With HISS, we obtain for a titanium dopant on a gallium site in Ga2Se2Te in No. 109 (1 out of 16) a computed gap between the highest occupied and lowest unoccupied levels of 2.561 eV, a total magnetization of the cell of 1 μ_B and a largest local spin magnetic moment μ_spin of 0.917 μ_B. Calculations on the Sn2CaRb2Se4(010) surface in No. 12 (4.2 Å slab) with GGA-PBEsol yield a CBM depth below vacuum of 3.4 eV.